Computed values

| Crystal | Space group | Case | Theory | Remark | Result |
|---|---|---|---|---|---|
| MnPbTeO₆ | P312 | - | HISS | not the ground state | computed largest spacing between adjacent energy levels near the Fermi level 2.738 eV; computed highest occupied to lowest unoccupied eigenvalue gap 2.738 eV; maximum site-projected spin moment 2.791 μ_B |
| YPdGa₂ | Cmcm | (010) slab, 15.0-Å-thick slab | r2SCAN+D3(BJ) | - | work function 3.33 eV |
| In₃Se₄ | R-3m | substitutional Co on the In site (3-fold site), 1 of 12 replaced | PET-OMat-S (machine-learned potential) | doubtful: it includes the strain energy of another functional's geometry | substitutional energy 1.52 eV |
| Ti₆Ni₇ | R-3m | (10-11) slab, 12.1-Å-thick slab | DFT (PBEsol) | - | DOS near E_F (about ±0.2 eV) 1.317 states/eV per atom |